First-principles data

An O atom (neighbours Ga at 1.85 Å (which has 4 O), Zn at 2.05 Å (4 O), Zn at 2.13 Å (5 O), In at 2.15 Å (5 O); 3.01 Å from the defect) at an O vacancy (charge 0; the missing O was bonded to 1 In, 1 Ga and 1 Zn; nearest metals Ga at 1.8 Å, In at 2.1 Å, Zn at 2.4 Å, Ga at 2.8 Å and Ga at 3.2 Å) in amorphous InGaZnO4 (1 eV broadening, energy scale calibrated to ZnO's measured peak) was studied in r2SCAN with a full core hole (remark: such values missed their lab check; a learned potential made the glass; it may ionize in a larger cell), where its X-ray absorption peak energy Ep (O K edge, 5th of 5 peaks) equals 544.2 eV.